Computed values

At the PBEsol level, the neutral Cu(Ti) defect in Ti2CoCuAl4 in R-3m, no. 166 (32-atom supercell, elemental reference states) shows a formation energy E_f of -1.4 eV.

At the LDA level, Sc2FeSiGe in C2/m, no. 12 shows a DOS near EF (about ±0.4 eV) of 0.689 states/eV per atom.

According to r2SCAN, a (11-20) film of HfN (about 8 Å thick, with Zr for the outermost Hf) has a DOS near EF (about ±0.2 eV) of 0.327 states/eV per atom.

At the HSE06 level, HfZr2SiC4 (11-20) in P3m1, no. 156 (thickness t = 6.9 Å) shows a conduction band minimum below the vacuum level of 2.3 eV.